DFT results

Crystal & Case & Theory & Remark & Result \\
\hline
gas-phase dissociation PdCp(NH2) → PdCp + NH2 & - & B2GP-PLYP-D3(BJ)//ωB97X-D3(BJ) & not checked against measurements; a structure keeps a stray imaginary mode & bond dissociation energy at 0 K 2.45 eV \\
chlorinated monoclinic HfO2(-111), with 9.2 Cl per nm² & ligand transfer Cl* + Hacac → acac* + HCl, which hands acac to a top Hf atom (originally bonded to 4 O and 3 Cl), 1.31 nm² cell & transition-state theory on rev-vdW-DF2//r2SCAN+rVV10 & r2SCAN+rVV10 missed its lab check on barriers; a higher saddle may lie on the way; a lower path may exist; includes the strain of a crowded layer & log10 of the rate of crossing the barrier in s⁻¹ (from the gas at 1 Torr, per free site, 150 °C) -9.0; log10 of the rate of crossing the barrier in s⁻¹ (from the gas at 1 Torr, per free site, 250 °C) -7.3; log10 of the rate of crossing the barrier in s⁻¹ (from the gas at 1 Torr, per free site, 350 °C) -6.1; log10 of the rate constant of crossing the barrier in s⁻¹ (from the adsorbed state, 150 °C) -1.7; log10 of the rate constant of crossing the barrier in s⁻¹ (from the adsorbed state, 250 °C) 1.0; log10 of the rate constant of crossing the barrier in s⁻¹ (from the adsorbed state, 350 °C) 2.8 \\
In-Ga-Zn oxide (amorphous, 3:1:2 metal atomic ratio) & O atom (of a hydroxyl; neighbours Ga at 1.92 Å (which has 5 O), Zn at 2.07 Å (4 O), In at 2.52 Å (5 O); H at 0.992 Å; 0.99 Å from the defect) at interstitial H (charge +1; as a hydroxyl; nearest metals Zn at 2.3 Å, Ga at 2.4 Å, Zn at 2.7 Å, In at 2.8 Å and Ga at 2.9 Å) & LAK ΔSCF on r2SCAN geometries & a learned potential made the glass; without the cell's charged background, about 0.2 eV higher per unit of positive charge & core-level O 1s binding-energy shift (relative to its element's mean in the defect-free film) 1.60 eV \\
4H-silicon carbide & defect pair of a F-on-C substitution and an interstitial F atom (F$_{C}$–F$_{i}$), in its lowest form at each charge & DFT-HSE06 & not checked against measurements & relaxation volume (charge +2, Fermi level at the valence band top) 10.2 Å³; relaxation volume (charge +2, Fermi level at the conduction band bottom) 10.9 Å³; slope of the formation energy with tensile biaxial strain in the (001) plane (charge +2, Fermi level at the valence band top) -352 meV/%; slope of the formation energy with tensile strain under uniaxial stress along [100] (charge +2, Fermi level at the valence band top, minimum over orientations) -183 meV/%; slope of the formation energy with tensile strain under uniaxial stress along [100] (charge +2, Fermi level at the valence band top, maximum over orientations) -51 meV/% \\
otherwise H-covered Si(001)-2×1 with rebonded SB steps & reaction SiH2Cl2(g) → SiHCl2* + H* (dissociative adsorption) at the two atoms of the upper terrace's last dimer (bare Si and bare Si), 4.73 nm² cell & transition-state theory on HSE06-D3(BJ)//r2SCAN+rVV10 with a CCSD(T) cluster correction & r2SCAN+rVV10 missed its lab check on barriers & log10 of the rate constant of crossing the barrier in s⁻¹ (from the adsorbed state, 800 °C) 9.3; log10 of the rate constant of crossing the barrier in s⁻¹ (from the adsorbed state, 1000 °C) 9.6 \\
CCCC_ad → 2 C2_ad on Ru(0001) & - & rev-vdW-DF2 & not checked against measurements & reaction energy (each species adsorbed separately) -0.22 eV \\
amorphous InGaZnO4 of low density (5.53 g/cm³) & O atom (bonded to 2 In, 1 Ga and 1 Zn at 1.85 to 2.47 Å), defect-free, quenched sample 3 & HSE06 on r2SCAN geometries & such values missed their lab check; a learned potential made the glass & quadrupole coupling C_Q of ¹⁷O 5.24 MHz \\
the gas-phase reaction Ru(tBu-amd)2(CO)2 → Ru(tBu-amd)(CO)2 + tBu-amd & tBu-amd: N,N'-di-tert-butylacetamidinato & ωB97M-V//PBE0-D3(BJ) & not checked against measurements & bond dissociation enthalpy at 298 K 321.1 kJ/mol; Gibbs energy of reaction at 298 K and 1 bar 241 kJ/mol; Gibbs energy of reaction at 500 K and 1 bar 186 kJ/mol; Gibbs energy of reaction at 700 K and 1 bar 132 kJ/mol \\
ligand substitution in water ([VO$_2$(H$_2$O)$_4$]⁺ + C$_4$H$_6$O$_6$ ⇄ [VO$_2$(C$_4$H$_6$O$_6$)(H$_2$O)$_3$]⁺ + H$_2$O) & ligand, in any protonation state: L-tartrate & ωB97M-V/SMD//B3LYP-D4 with no outer waters & not checked against measurements, and ωB97M-V/SMD's mean absolute error on binding constants is 8.1 log units & log10 of the equilibrium constant at 25 °C -4.0; standard Gibbs energy of reaction at 25 °C 22.8 kJ/mol \\
α-cristobalite SiO$_2$(101) with single silanols (one OH per surface Si) at 4.9 per nm² & reaction O-TaCl4* + AlMe3 → O-TaMeCl3* + AlMe2Cl (ligand swap with a co-reactant; following O-H* + TaCl5 → O-TaCl4* + HCl; the grafted Ta is bonded to one O and one OH of the surface), 1.63 nm² cell & r2SCAN+rVV10 & not checked against measurements & adsorption energy before reaction (negative if bound) -1.02 eV; reaction energy (from the separated reactants to the separated products) -0.13 eV; reaction energy (from the separated reactants to the separated products, at the best site found) -0.33 eV; reaction energy (from the separated reactants to the adsorbed products, before desorption) -1.53 eV; desorption energy of the gaseous product 1.41 eV \\
molybdenum disilicide & [1$\bar{1}$0]-oriented step edge on the (110) face, C11b structure, unreconstructed, one layer high, from the vicinal (2 2 -1) surface with terraces 15.6 Å wide, third lowest-energy edge termination in PBEsol at midway chemical potentials, whose least coordinated atom is Mo with 5 neighbours, with 1 fewer Si atom per period than the crystal and its terraces would have & r2SCAN+rVV10 on rescaled PBEsol geometries & this method missed its lab check; run without spin, though a magnetic state lies lower & step formation energy per period (chemical potentials midway between the pure elements' limits) 1406 meV; step formation energy per length (chemical potentials midway between the pure elements' limits) 310.8 meV/Å; step formation energy per period (Mo-rich, at pure Mo's chemical potential) 1039 meV; step formation energy per period (Si-rich, at pure Si's chemical potential) 1773 meV \\
reaction SiCl$_4$(a) → SiCl$_3$(a) + Cl(a) on IrSi(011), Si termination, b < a < c axis convention & - & r2SCAN+rVV10//rev-vdW-DF2 & the same calculation in rev-vdW-DF2 missed its lab check & activation barrier from the adsorbed reactant 0.81 eV; energy of the transition state relative to the gas-phase reactant 0.29 eV \\
TiN(001)/a-HfO$_2$/TiN(001) MIM structure with 5.2 added oxygen atoms per nm² & O atom (bonded to 1 Al at 1.77 Å and 2 Hf at 2.12 to 2.16 Å; bonded to the added Al; 2.1 Å into the amorphous HfO2 from the electrode's outer plane) at Al on Ti's site (0.9 Å outside the electrode's outer plane) in a stack & LAK ΔSCF on r2SCAN geometries & atoms' shifts narrowly missed their lab check; one small model of the interface; the stack has a lower, rebuilt form; includes a wider rearrangement of the stack; atoms move off their sites & core-level O 1s binding-energy shift (relative to the same atom without the defect) 0.67 eV \\
unimolecular decomposition of SnH$_2$(CO)(g) to SnH(CO)(g) and H(g) & - & CCSD(T)//ωB97X-D3(BJ) & not checked against measurements & bond dissociation energy at 0 K 2.59 eV \\
the gas-phase reaction SiH2(NHtBu)2 + H2O → SiH2(NHtBu)(OH) + tBuNH2 & - & PBE0-D3(BJ) & - & magnitude of the transition state's imaginary frequency 1030 cm-1; O-H distance in the transition state (breaking bond) 1.268 Å; Si-N distance in the transition state (breaking bond) 1.867 Å; N-H distance in the transition state (forming bond) 1.223 Å; Si-O distance in the transition state (forming bond) 2.115 Å \\
aqueous-phase reaction between HF and SiF$_2$(OH)$_2$ forming H$_2$O and SiF$_3$(OH) & undissociated molecules at 1 mol/L in pure water, no explicit solvent & r2SCAN-D4/SMD//B3LYP-D4 & checked against only a few measurements; the continuum hydrates HF too weakly & Gibbs energy of reaction at 25 °C -22.8 kJ/mol \\